Simulation summary

F-terminated amorphous HfO₂ (6.7 F nm⁻²), C atom (bonded to H and 2 C) of intact adsorbed acetylacetone (enol), adsorbed at a surface density of 0.84 × 10¹⁴ per cm² by PBEsol ΔSCF on r²SCAN+rVV10 geometries (remark: not checked against measurements; one small patch, and a learned potential made the glass; the surface is metastable, as it has a lower form) → C 1s core-level shift with respect to the C bound to H and 2 C atoms in gaseous Hacac 0.74 eV
α-cristobalite SiO2(101) with 4.9 single silanols per nm², C atom (in C9H22N3, which has no bond to the surface; bonded to 3 H and N; one of 2 alike) of reacted N,N'-diisopropyl-N'',N''-dimethylguanidine (turned into C9H22N3 (with H from the slab, with no bond to the surface)), coverage 0.61 per nm² by r²SCAN ΔSCF on r²SCAN+rVV10 geometries (remark: not checked against measurements; other products may be lower) → core-level C 1s binding-energy shift (relative to C bonded to 3 H and N in gaseous Hguan, a mean over 2 such atoms) 0.55 eV, initial-state part of the C 1s shift (relative to C bonded to 3 H and N in gaseous Hguan, a mean over 2 such atoms) 1.29 eV, final-state (screening) part of the C 1s shift (relative to C bonded to 3 H and N in gaseous Hguan, a mean over 2 such atoms) -0.74 eV
amorphous Al₂O₃ bearing 7.2 OH groups per square nanometer, C atom (bonded to N and 3 C; C-N 1.44 Å, C-C 1.53 to 1.54 Å) of intact adsorbed Mo(NtBu)2(NMe2)2, adsorbed at a surface density of 0.45 × 10¹⁴ per cm² by PBEsol ΔSCF on r²SCAN+rVV10 geometries (remark: not checked against measurements; one small patch, and a learned potential made the glass; the surface is metastable, as it has a lower form; at best metastable, as a reacted form is lower; a bond of the surface opens) → core-level C 1s binding-energy shift (relative to C bonded to N and 3 C in gaseous Mo(NtBu)2(NMe2)2) 0.71 eV
hydroxylated wurtzite ZnO(0001) (5.6 bridging OH/nm²), C atom (in C6H18N3Zr; bonded to 3 H and N; one of 6 alike) of the adsorbed product of the step O-H* + Zr(NMe2)4 → O-Zr(NMe2)3* + HNMe2, adsorbed at a surface density of 0.92 × 10¹⁴ per cm² by PBEsol ΔSCF on r²SCAN+rVV10 geometries (remark: not checked against measurements; the slab has an unscreened polarization field; the product may have lower forms) → C 1s core-level binding-energy shift relative to C bonded to 3 H and N in gaseous Zr(NMe2)4, averaged over 8 such atoms -2.26 eV
nitrided SiO₂ film on the polar 4H-SiC surfaces, C atom (bonded to 1 H at 1.11 Å and 3 Si at 1.86 to 1.90 Å; bonded to the added H; 1.1 Å into the 4H-SiC from the interface at the C face (000-1) of 4H-SiC) at interstitial H (charge 0; spin moment 1 μB; 2.1 Å into the 4H-SiC from the interface at the C face (000-1) of 4H-SiC) in a stack by HSE06 ΔSCF (remark: atoms' shifts narrowly missed their lab check; one small model of the interface; the mean of any spin-split line) → C 1s binding energy minus its average over interior sites of the 4H-SiC without the defect 0.27 eV
(2×2)-O_hcp/Ru(0001) at θ_O = 0.25, C atom (in C8H20N2Si; bonded to N and 3 C; C-N 1.47 Å, C-C 1.53 Å) of reacted SiH2(NHtBu)2 (split into C8H20N2Si (on O and Ru) and 2 × H (on Ru)), adsorbed at a surface density of 0.57 × 10¹⁴ per cm² by PBEsol ΔSCF on r²SCAN+rVV10 geometries (remark: not checked against measurements; other products may be lower) → core-level C 1s binding-energy shift (relative to C bonded to N and 3 C in gaseous SiH2(NHtBu)2, after adding the adsorbate-free surface's work function) -0.35 eV